First-principles data

* Sr2RuNbO6 (C2/m, monoclinic): SevenNet-0 (machine-learned potential) formation energy -2.39 eV/atom
* Pt2GeSi2 (I4/mmm, tetragonal): DFT-PBEsol formation energy -0.34 eV/atom
* AgNiZn (P-62m): DFT (LDA) formation energy 0.09 eV/atom
* ZnIn2GeO6 (I4/m, tetragonal): DFT-PBEsol formation energy -1.42 eV/atom
* Ba2TiPbO6 (Amm2): DFT-PBEsol formation energy -2.47 eV/atom
* wurtzite BeTe (P63mc): DFT (r2SCAN) formation energy -0.46 eV/atom
* Hf3As4 (I-43d, cubic): DFT-PBEsol formation energy -0.85 eV/atom
* IrCu (Cmmm): LAK (remark: doubtful: it includes the strain energy of another functional's geometry) formation energy 0.13 eV/atom
* CoNi3Si8 (Cmmm, orthorhombic): DFT-PBEsol (remark: doubtful: it includes the strain energy of another functional's geometry) formation energy -0.50 eV/atom
* Pb2CGe (Cm, monoclinic): DFT (r2SCAN) formation energy 0.90 eV/atom
* TiSi4C5 (R3m, rhombohedral): MACE-MPA-0 (machine-learned potential) formation energy -0.20 eV/atom
* Sr2Sc2CAs2 (P-6m2, hexagonal): SevenNet-l3i5 (machine-learned potential) formation energy -0.55 eV/atom
* Ta7Co3B8 (P6/mmm): DFT-PBE formation energy -0.69 eV/atom
* TaZrCN (P3m1, trigonal): DFT (LDA) formation energy -0.94 eV/atom
* TiWO5 (Amm2, orthorhombic): DFT-PBE formation energy -2.54 eV/atom
* Hf3Si2 (P4/mbm, tetragonal): DFT (r2SCAN) formation energy -0.84 eV/atom